formula; space group; system; functional; atomic volume [Å³/atom]
Ti2SiC; P4/mmm; +0.5% uniaxial strain along [100]; SevenNet-l3i5 (machine-learned potential); 13.6
monoclinic MgCu2In2S5; Cm, #8; under biaxial strain of +1.5% in the (010) plane; DFT-PBEsol; 21.5